Relaxed structures from a DFT study of SiH3N(CH3)2 adsorbed on Co/Si-terminated CoSi(100) precovered with 3.4 CO per nm²

They can include metastable forms and reference structures, such as a clean host or a free molecule. Learned potentials proposed many of the starting structures, and made any amorphous part.

A slab (C6Co48H9NO4Si49), relaxed in rev-vdW-DF2 with the first 48 atoms held:
117
Lattice="12.4992 0 0 -3.1248 9.3744 0 0 0 27.5" pbc="T T F"
Co 0 2.219 6
Co 6.25 2.219 6
Co 3.125 5.344 6
Co 9.374 5.344 6
Co 0 8.469 6
Co 6.25 8.469 6
Si 0.983 0 6.055
Si 7.232 0 6.055
Si 4.107 3.125 6.055
Si 10.357 3.125 6.055
Si 0.983 6.25 6.055
Si 7.232 6.25 6.055
Si 4.687 0.58 6.874
Si 10.937 0.58 6.874
Co 2.468 1.562 6.929
Co 8.718 1.562 6.929
Si 1.562 3.704 6.874
Si 7.812 3.704 6.874
Co -0.657 4.687 6.929
Co 5.593 4.687 6.929
Si -1.562 6.829 6.874
Si 4.687 6.829 6.874
Co 2.468 7.812 6.929
Co 8.718 7.812 6.929
Co 4.687 2.468 8.21
Co 10.937 2.468 8.21
Co 1.562 5.593 8.21
Co 7.812 5.593 8.21
Co -1.562 8.718 8.21
Co 4.687 8.718 8.21
Si 0.58 1.562 8.264
Si 6.829 1.562 8.264
Si 3.704 4.687 8.264
Si 9.954 4.687 8.264
Si 0.58 7.812 8.264
Si 6.829 7.812 8.264
Co 5.344 0 9.138
Co 11.594 0 9.138
Si 3.125 0.983 9.084
Si 9.374 0.983 9.084
Co 2.219 3.125 9.138
Co 8.469 3.125 9.138
Si 0 4.107 9.084
Si 6.25 4.107 9.084
Co -0.906 6.25 9.138
Co 5.344 6.25 9.138
Si 3.125 7.232 9.084
Si 9.374 7.232 9.084
Co 0.017 2.223 10.426
Co 6.253 2.223 10.423
Co 3.133 5.342 10.422
Co 9.389 5.35 10.419
Co 0.009 8.461 10.42
Co 6.268 8.47 10.417
Si 0.989 0.004 10.499
Si 7.234 0.006 10.483
Si 4.102 3.115 10.506
Si 10.365 3.134 10.489
Si 0.984 6.253 10.499
Si 7.239 6.257 10.487
Si 4.685 0.554 11.316
Si 10.955 0.572 11.291
Co 2.482 1.52 11.328
Co 8.706 1.573 11.328
Si 1.569 3.693 11.287
Si 7.824 3.697 11.284
Co -0.66 4.693 11.349
Co 5.584 4.689 11.347
Si -1.545 6.823 11.299
Si 4.702 6.812 11.288
Co 2.468 7.812 11.343
Co 8.72 7.824 11.341
Co 4.703 2.418 12.625
Co 10.969 2.436 12.597
Co 1.61 5.608 12.619
Co 7.852 5.561 12.596
Co -1.513 8.706 12.624
Co 4.745 8.683 12.582
Si 6.846 1.498 12.842
Si 6.848 7.732 12.845
Si 0.604 1.5 12.902
Si 3.731 4.634 12.882
Si 9.97 4.608 12.857
Si 0.591 7.782 12.876
Si 9.432 0.885 13.403
Co 2.184 3.082 13.369
Si 0.099 4.008 13.44
Si 6.313 3.989 13.423
Si 3.222 7.133 13.437
Si 9.44 7.135 13.416
Co 2.308 9.231 13.539
Si 3.169 0.94 13.599
Co 8.479 2.987 13.562
Co -0.924 6.112 13.573
Co 5.381 6.111 13.568
Co 8.451 9.23 13.574
H 6.013 0.569 14.726
C 8.555 3.107 15.308
C -1.018 5.961 15.314
C 5.445 6.223 15.311
C 8.308 9.246 15.314
N 3.245 0.784 15.582
Si 1.546 8.938 15.607
H 4.575 2.445 15.711
H -1.456 8.754 15.764
H 0.876 7.645 15.946
H 2.848 2.842 15.951
H 1.226 1.071 16.147
C 2.008 0.304 16.244
C 3.636 2.097 16.163
O 8.598 3.195 16.461
O -1.153 5.822 16.458
O 5.481 6.309 16.466
O 8.163 9.245 16.464
H 2.292 9.329 16.848
H 2.202 0.115 17.312
H 3.763 1.995 17.251

A slab (C6Co48H9NO4Si49), relaxed in rev-vdW-DF2 with the first 48 atoms held:
117
Lattice="12.4992 0 0 -3.1248 9.3744 0 0 0 27.5" pbc="T T F"
Co 0 2.219 6
Co 6.25 2.219 6
Co 3.125 5.344 6
Co 9.374 5.344 6
Co 0 8.469 6
Co 6.25 8.469 6
Si 0.983 0 6.055
Si 7.232 0 6.055
Si 4.107 3.125 6.055
Si 10.357 3.125 6.055
Si 0.983 6.25 6.055
Si 7.232 6.25 6.055
Si 4.687 0.58 6.874
Si 10.937 0.58 6.874
Co 2.468 1.562 6.929
Co 8.718 1.562 6.929
Si 1.562 3.704 6.874
Si 7.812 3.704 6.874
Co -0.657 4.687 6.929
Co 5.593 4.687 6.929
Si -1.562 6.829 6.874
Si 4.687 6.829 6.874
Co 2.468 7.812 6.929
Co 8.718 7.812 6.929
Co 4.687 2.468 8.21
Co 10.937 2.468 8.21
Co 1.562 5.593 8.21
Co 7.812 5.593 8.21
Co -1.562 8.718 8.21
Co 4.687 8.718 8.21
Si 0.58 1.562 8.264
Si 6.829 1.562 8.264
Si 3.704 4.687 8.264
Si 9.954 4.687 8.264
Si 0.58 7.812 8.264
Si 6.829 7.812 8.264
Co 5.344 0 9.138
Co 11.594 0 9.138
Si 3.125 0.983 9.084
Si 9.374 0.983 9.084
Co 2.219 3.125 9.138
Co 8.469 3.125 9.138
Si 0 4.107 9.084
Si 6.25 4.107 9.084
Co -0.906 6.25 9.138
Co 5.344 6.25 9.138
Si 3.125 7.232 9.084
Si 9.374 7.232 9.084
Co 0.002 2.223 10.424
Co 6.27 2.22 10.427
Co 9.383 5.341 10.422
Co 3.136 5.351 10.419
Co 0.019 8.469 10.416
Co 6.262 8.465 10.419
Si 0.985 0.004 10.481
Si 7.241 0 10.497
Si 4.115 3.135 10.482
Si 10.352 3.115 10.509
Si 0.988 6.259 10.49
Si 7.233 6.26 10.502
Si 4.705 0.571 11.289
Si 10.94 0.555 11.315
Co 8.738 1.514 11.337
Co 2.458 1.574 11.324
Si 1.571 3.701 11.286
Si 7.824 3.696 11.283
Co 5.587 4.693 11.34
Si -1.55 6.816 11.287
Si 4.707 6.82 11.301
Co 2.468 7.826 11.349
Co 8.714 7.817 11.343
Co -0.668 4.693 11.35
Co 4.714 2.439 12.587
Co 10.951 2.417 12.637
Co 1.596 5.565 12.602
Co 7.852 5.608 12.617
Co -1.506 8.689 12.582
Co 4.737 8.689 12.618
Si 0.592 1.519 12.799
Si 3.711 4.61 12.846
Si 6.848 1.498 12.866
Si 9.977 4.632 12.878
Si 0.6 7.74 12.857
Si 6.857 7.783 12.943
Si 3.184 0.889 13.402
Co 8.432 3.077 13.361
Si 0.053 3.999 13.435
Si 6.341 3.997 13.416
Si 3.191 7.138 13.431
Si 9.453 7.129 13.427
Si 9.424 0.897 13.583
Co 2.226 2.99 13.562
Co -0.885 6.128 13.57
Co 5.327 6.098 13.569
Co 2.213 9.245 13.577
Co 8.578 9.254 13.569
H -2.977 9.247 14.756
C 5.233 0.017 15.314
C 2.318 3.118 15.308
C 5.306 5.895 15.303
C -0.8 6.254 15.311
N 9.372 0.883 15.547
Si 11.238 0.624 15.621
H 9.282 3.009 15.592
H 6.059 8.17 15.825
H 4.519 9.068 15.882
H 11.761 1.972 16.004
C 8.86 2.144 16.136
H 7.761 2.162 16.073
C 5.576 9.09 16.17
O 5.123 0.134 16.463
O 2.386 3.219 16.459
O 5.259 5.725 16.45
O -0.748 6.36 16.463
H 8.217 9.118 16.828
H 9.161 2.219 17.194
H 5.668 9.151 17.265

A slab (C6Co48H9NO4Si49), relaxed in rev-vdW-DF2 with the first 48 atoms held:
117
Lattice="12.4992 0 0 -3.1248 9.3744 0 0 0 27.5" pbc="T T F"
Co 0 2.219 6
Co 6.25 2.219 6
Co 3.125 5.344 6
Co 9.374 5.344 6
Co 0 8.469 6
Co 6.25 8.469 6
Si 0.983 0 6.055
Si 7.232 0 6.055
Si 4.107 3.125 6.055
Si 10.357 3.125 6.055
Si 0.983 6.25 6.055
Si 7.232 6.25 6.055
Si 4.687 0.58 6.874
Si 10.937 0.58 6.874
Co 2.468 1.562 6.929
Co 8.718 1.562 6.929
Si 1.562 3.704 6.874
Si 7.812 3.704 6.874
Co -0.657 4.687 6.929
Co 5.593 4.687 6.929
Si -1.562 6.829 6.874
Si 4.687 6.829 6.874
Co 2.468 7.812 6.929
Co 8.718 7.812 6.929
Co 4.687 2.468 8.21
Co 10.937 2.468 8.21
Co 1.562 5.593 8.21
Co 7.812 5.593 8.21
Co -1.562 8.718 8.21
Co 4.687 8.718 8.21
Si 0.58 1.562 8.264
Si 6.829 1.562 8.264
Si 3.704 4.687 8.264
Si 9.954 4.687 8.264
Si 0.58 7.812 8.264
Si 6.829 7.812 8.264
Co 5.344 0 9.138
Co 11.594 0 9.138
Si 3.125 0.983 9.084
Si 9.374 0.983 9.084
Co 2.219 3.125 9.138
Co 8.469 3.125 9.138
Si 0 4.107 9.084
Si 6.25 4.107 9.084
Co -0.906 6.25 9.138
Co 5.344 6.25 9.138
Si 3.125 7.232 9.084
Si 9.374 7.232 9.084
Co 0.015 2.219 10.422
Co 6.263 2.222 10.422
Co 3.139 5.339 10.422
Co 9.384 5.351 10.425
Co 0.005 8.472 10.425
Co 6.271 8.465 10.425
Si 0.987 0 10.497
Si 7.233 -0.001 10.482
Si 4.115 3.125 10.493
Si 10.364 3.14 10.478
Si 0.983 6.257 10.489
Si 7.239 6.255 10.499
Si 4.7 0.565 11.294
Si 10.961 0.573 11.293
Co 8.702 1.58 11.315
Si 1.578 3.691 11.29
Si 7.836 3.693 11.296
Co -0.663 4.699 11.34
Si -1.563 6.825 11.312
Si 4.708 6.794 11.29
Co 2.452 7.815 11.342
Co 2.464 1.566 11.352
Co 5.604 4.674 11.36
Co 8.714 7.825 11.357
Co 4.74 2.429 12.606
Co 10.979 2.464 12.579
Co 1.605 5.562 12.597
Co 7.855 5.552 12.619
Co 4.694 8.646 12.58
Co -1.539 8.697 12.635
Si 3.722 4.606 12.847
Si 0.583 1.491 12.852
Si 6.854 1.489 12.886
Si 9.969 4.643 12.861
Si 0.59 7.739 12.873
Si 6.847 7.717 12.881
Si 9.378 0.811 13.304
Si 3.193 0.881 13.437
Si 0.079 4.007 13.423
Si 3.182 7.111 13.425
Si 6.37 3.963 13.456
Si 9.402 7.2 13.488
Co 8.574 2.947 13.614
Co 2.246 3.002 13.567
Co -0.887 6.111 13.57
Co 5.363 6.067 13.583
Co 2.233 9.236 13.57
Co 8.365 9.331 13.573
H 8.44 3.495 15.014
C 5.494 0.012 15.31
C 2.449 3.239 15.29
C 5.39 6.112 15.331
C -0.808 6.277 15.311
Si 9.9 2.259 15.423
N 11.032 0.666 15.483
H 0.347 1.752 15.704
H 10.915 3.308 15.76
H 6.215 8.767 15.768
C -0.228 0.984 16.233
C 7.184 8.983 16.24
H 0.39 0.077 16.325
H 7.781 8.059 16.251
O 2.602 3.426 16.422
O 5.598 0.13 16.456
O 5.402 6.132 16.489
O -0.759 6.415 16.459
H 9.129 1.958 16.674
H 12.028 1.355 17.246
H 6.998 9.309 17.278

A slab (C6Co48H9NO4Si49), relaxed in rev-vdW-DF2 with the first 48 atoms held:
117
Lattice="12.4992 0 0 -3.1248 9.3744 0 0 0 27.5" pbc="T T F"
Co 0 2.219 6
Co 6.25 2.219 6
Co 3.125 5.344 6
Co 9.374 5.344 6
Co 0 8.469 6
Co 6.25 8.469 6
Si 0.983 0 6.055
Si 7.232 0 6.055
Si 4.107 3.125 6.055
Si 10.357 3.125 6.055
Si 0.983 6.25 6.055
Si 7.232 6.25 6.055
Si 4.687 0.58 6.874
Si 10.937 0.58 6.874
Co 2.468 1.562 6.929
Co 8.718 1.562 6.929
Si 1.562 3.704 6.874
Si 7.812 3.704 6.874
Co -0.657 4.687 6.929
Co 5.593 4.687 6.929
Si -1.562 6.829 6.874
Si 4.687 6.829 6.874
Co 2.468 7.812 6.929
Co 8.718 7.812 6.929
Co 4.687 2.468 8.21
Co 10.937 2.468 8.21
Co 1.562 5.593 8.21
Co 7.812 5.593 8.21
Co -1.562 8.718 8.21
Co 4.687 8.718 8.21
Si 0.58 1.562 8.264
Si 6.829 1.562 8.264
Si 3.704 4.687 8.264
Si 9.954 4.687 8.264
Si 0.58 7.812 8.264
Si 6.829 7.812 8.264
Co 5.344 0 9.138
Co 11.594 0 9.138
Si 3.125 0.983 9.084
Si 9.374 0.983 9.084
Co 2.219 3.125 9.138
Co 8.469 3.125 9.138
Si 0 4.107 9.084
Si 6.25 4.107 9.084
Co -0.906 6.25 9.138
Co 5.344 6.25 9.138
Si 3.125 7.232 9.084
Si 9.374 7.232 9.084
Co 0.017 2.226 10.421
Co 6.27 2.226 10.429
Co 3.133 5.346 10.423
Co 9.386 5.342 10.426
Co 0.013 8.468 10.418
Co 6.259 8.462 10.414
Si 0.986 0.006 10.487
Si 7.235 0.005 10.491
Si 4.114 3.133 10.491
Si 10.365 3.127 10.485
Si 0.985 6.251 10.503
Si 7.233 6.254 10.491
Si 4.704 0.565 11.291
Si 10.944 0.57 11.292
Co 8.727 1.55 11.313
Co 2.46 1.563 11.339
Si 1.586 3.695 11.29
Si 7.824 3.688 11.311
Si -1.55 6.817 11.291
Si 4.699 6.818 11.293
Co 8.707 7.825 11.336
Co -0.655 4.69 11.358
Co 5.585 4.692 11.356
Co 2.459 7.815 11.35
Co 4.728 2.433 12.591
Co 10.98 2.444 12.593
Co 1.594 5.551 12.632
Co 7.848 5.591 12.602
Co -1.519 8.685 12.595
Co 4.726 8.694 12.599
Si 9.963 4.631 12.814
Si 0.596 1.492 12.867
Si 6.857 1.508 12.886
Si 3.726 4.612 12.874
Si 0.597 7.731 12.881
Si 6.838 7.761 12.871
Si 3.204 0.869 13.415
Si 9.429 0.915 13.428
Si 3.192 7.128 13.433
Si 9.431 7.147 13.42
Co 8.462 3.044 13.486
Si 0.075 3.974 13.46
Si 6.338 4.008 13.455
Co 2.257 2.976 13.557
Co 5.352 6.127 13.57
Co -0.933 6.152 13.575
Co 2.237 9.243 13.569
Co 8.483 9.249 13.571
H -0.892 6.84 14.927
C 5.506 0.047 15.305
C 11.72 0.015 15.307
C 2.399 3.098 15.295
H 8.782 3.507 15.263
H -0.319 3.657 15.348
C 5.484 6.262 15.309
Si -0.826 5.128 15.59
H 8.549 6.133 15.857
H 10.164 2.699 16.133
C 9.464 3.538 16.209
O 5.609 0.183 16.449
O 2.502 3.196 16.443
N 10.132 4.787 16.355
O 11.804 0.124 16.458
O 5.591 6.369 16.457
H 0.173 5.568 16.608
C 9.259 5.907 16.681
H 9.845 6.814 16.889
H 8.753 3.361 17.034
H 8.662 5.675 17.578

A slab (C6Co48H9NO4Si49), relaxed in rev-vdW-DF2 with the first 48 atoms held:
117
Lattice="12.4992 0 0 -3.1248 9.3744 0 0 0 27.5" pbc="T T F"
Co 0 2.219 6
Co 6.25 2.219 6
Co 3.125 5.344 6
Co 9.374 5.344 6
Co 0 8.469 6
Co 6.25 8.469 6
Si 0.983 0 6.055
Si 7.232 0 6.055
Si 4.107 3.125 6.055
Si 10.357 3.125 6.055
Si 0.983 6.25 6.055
Si 7.232 6.25 6.055
Si 4.687 0.58 6.874
Si 10.937 0.58 6.874
Co 2.468 1.562 6.929
Co 8.718 1.562 6.929
Si 1.562 3.704 6.874
Si 7.812 3.704 6.874
Co -0.657 4.687 6.929
Co 5.593 4.687 6.929
Si -1.562 6.829 6.874
Si 4.687 6.829 6.874
Co 2.468 7.812 6.929
Co 8.718 7.812 6.929
Co 4.687 2.468 8.21
Co 10.937 2.468 8.21
Co 1.562 5.593 8.21
Co 7.812 5.593 8.21
Co -1.562 8.718 8.21
Co 4.687 8.718 8.21
Si 0.58 1.562 8.264
Si 6.829 1.562 8.264
Si 3.704 4.687 8.264
Si 9.954 4.687 8.264
Si 0.58 7.812 8.264
Si 6.829 7.812 8.264
Co 5.344 0 9.138
Co 11.594 0 9.138
Si 3.125 0.983 9.084
Si 9.374 0.983 9.084
Co 2.219 3.125 9.138
Co 8.469 3.125 9.138
Si 0 4.107 9.084
Si 6.25 4.107 9.084
Co -0.906 6.25 9.138
Co 5.344 6.25 9.138
Si 3.125 7.232 9.084
Si 9.374 7.232 9.084
Co 0.015 2.228 10.432
Co 6.261 2.231 10.431
Co 3.135 5.348 10.425
Co 9.387 5.346 10.422
Co 0.012 8.459 10.412
Co 6.262 8.46 10.411
Si 0.985 0 10.487
Si 7.232 0.001 10.481
Si 4.11 3.134 10.498
Si 10.363 3.128 10.493
Si 0.986 6.254 10.504
Si 7.235 6.253 10.498
Si 4.69 0.569 11.301
Si 10.944 0.57 11.301
Co 2.481 1.526 11.299
Co 8.732 1.53 11.289
Si 1.582 3.687 11.303
Si 7.825 3.69 11.3
Si -1.541 6.816 11.296
Si 4.7 6.82 11.295
Co 2.46 7.822 11.345
Co 8.714 7.823 11.336
Co -0.651 4.686 11.358
Co 5.592 4.695 11.366
Co 10.969 2.45 12.61
Co 4.716 2.455 12.608
Co 1.613 5.591 12.626
Co 7.864 5.594 12.615
Co -1.51 8.692 12.597
Co 4.74 8.704 12.587
Si 6.854 1.524 12.828
Si 9.975 4.622 12.848
Si 0.607 1.503 12.864
Si 3.734 4.632 12.888
Si 0.601 7.761 12.911
Si 6.847 7.771 12.867
Si 3.194 0.914 13.444
Si 9.433 0.925 13.433
Co 2.209 3.036 13.416
Co 8.45 3.045 13.413
Si 3.202 7.163 13.438
Si 9.446 7.155 13.425
Si 0.111 3.998 13.462
Si 6.351 4.018 13.475
Co 2.267 9.273 13.549
Co -0.913 6.109 13.568
Co 5.359 6.147 13.562
Co 8.495 9.252 13.559
C 5.657 0.249 15.246
C 11.726 0.056 15.299
C -1.074 5.952 15.303
C 5.449 6.257 15.309
H 1.335 7.018 16.147
H -0.398 8.899 16.143
O 5.885 0.545 16.34
O 11.804 0.2 16.443
O -1.251 5.801 16.438
O 5.511 6.358 16.459
C 1.698 6.916 17.181
H 2.799 7.032 17.171
H 1.475 5.883 17.515
Si -0.325 8.813 17.639
N 1.098 7.919 18.035
H -1.609 8.218 18.126
H 2.923 0.803 18.236
H 2.756 8.126 19.323
C 1.663 7.968 19.371
H 1.483 7.031 19.934
H 1.228 8.798 19.945
